Ta(110)/Ti-terminated Ti2AlC(0001); r²SCAN+rVV10; W_sep: 4.86 J m⁻²; work of adhesion (capped at twice the metal surface energy): 4.86 J m⁻²; wetting angle θ: 46 °; interfacial distance: 2.50 Å
Pmc21 ScAlN2(110) [wurtzite (10-10)] on P21/c La2SiO5(100); r²SCAN+rVV10; W_sep: 1.43 J m⁻²; minimum interfacial distance: 1.87 Å; dipole-induced potential shift at the interface: 0.70 eV
TaIr3(100) on a Cr5B3(001) substrate; r²SCAN+rVV10; W_sep: 6.89 J m⁻²; minimum interfacial distance: 2.45 Å; contact potential difference Φ(film) − Φ(substrate): 0.61 eV
Pd(111)/MoC(10−11); r²SCAN+rVV10; W_sep: 4.10 J m⁻²; work of adhesion (capped at twice the metal surface energy): 3.78 J m⁻²; wetting angle θ: 0 °; interfacial distance: 2.12 Å